Calculated properties

When tetragonal Au2CuPbTe4 in I-42m, tetragonal is calculated with HSE06, the formation energy from the elements is -0.10 eV/atom.